First-principles data

With DFT (PBEsol), we obtain for the Σ7(321)[-111] symmetric tilt GB of CsCl-type NiAl with Co replacing Ni (1.09 solute atoms per nm²) (remark: not checked against measurements) a segregation energy from the same sort of site in bulk NiAl (negative if bound) (most stable site) of -0.08 eV.